Simulation summary

Compound; Case; Functional; Remark; Result
clean Co(0001); "surface Co atom (bonded to 9 Co, and to N of the adsorbate; 0.4 Å above the adsorbate-free surface's top heavy atom) beside intact adsorbed SiMe3(NMe2), surface coverage 1.19 nm⁻²"; r2SCAN ΔSCF on r2SCAN+rVV10 geometries; "its lab check passed, but had no case like this; about the mean of a spin-split line"; "Co 2p3/2 CLS relative to the substrate component -0.15 eV; initial-state Co 2p3/2 chemical shift referenced to the substrate signal -0.23 eV; relaxation contribution to the Co 2p3/2 chemical shift with respect to the substrate peak 0.08 eV"
bare CoSi₂(111) slab whose topmost trilayer is Si–Co–Si; "surface Co atom (bonded to 7 Si, and to Al of the adsorbate; 0.6 Å below the adsorbate-free surface's top heavy atom) beside reacted AlMe2Cl (split into CH3AlCl (on Co and Si) and CH3 (on Si)), surface coverage 0.91 nm⁻²"; RPBE ΔSCF on r2SCAN+rVV10 geometries; "its lab check passed, but had no case like this; other products may be lower"; Co 2p3/2 CLS relative to the substrate component -0.04 eV